- SiC (space group P63/mmc): DFT (r2SCAN) (remark: doubtful: it includes the strain energy of another functional's geometry) energy relative to the Imm2 phase 166.5 meV per atom
- tetragonal barium calcium zirconium oxide (BaCaZr2O6) (space group #123): DFT-PBE energy relative to the Imm2 phase 51.03 meV per atom